In8Bi7P (space group Imm2) by r2SCAN meta-GGA -> ΔH_mix relative to InBi (P42/mnm) and InP (P42/mnm) 30.91 meV per atom